First-principles data

We ran RPBE//rev-vdW-DF2 on CH2N(ads) → CH2(ads) + N(ads) on the Ru(10-11) surface and found that its forward activation barrier from the adsorbed reactant is 1.28 eV.
We ran RPBE//rev-vdW-DF2 on CH3C(O)CHCCH(ads) → CH3CCHCCH(ads) + O(ads) on the Mo(321) surface and found that its forward activation barrier from the adsorbed reactant is 1.04 eV.